Calculated properties

Task: estimate the GGA-PBE result for Ba2SnO4 (space group I4/mmm) (on the lattice of Ba2PbO4).
Answer: mean NN distance 2.286 Å and Sn-site bond length averaged over the 6 nearest neighbours 2.149 Å